Computed values

When indium niobium nitride (InNbN₂) (P6₃/mmc) (temperature: 300, doping: 20) is calculated with a constant relaxation time in r2SCAN with spin-orbit coupling, the Seebeck coefficient with 10²⁰ electrons per cm³ at 300 K from the bands alone is -158 μV/K and the Seebeck coefficient with 10²⁰ holes per cm³ at 300 K from the bands alone is 113 μV/K.
We ran a constant relaxation time in r2SCAN with spin-orbit coupling on sodium niobium telluride (NaNbTe₂) (P6̄m2) (temperature: 300, doping: 20) and found that its Seebeck coefficient with 10²⁰ electrons per cm³ at 300 K from the bands alone is -181 μV/K and its Seebeck coefficient with 10²⁰ holes per cm³ at 300 K from the bands alone is 138 μV/K.
When OsAs₂Se (P2₁/c) (temperature: 300, doping: 20) is calculated with a constant relaxation time in r2SCAN with spin-orbit coupling, the Seebeck coefficient with 10²⁰ electrons per cm³ at 300 K from the bands alone is -59 μV/K and the Seebeck coefficient with 10²⁰ holes per cm³ at 300 K from the bands alone is 50 μV/K.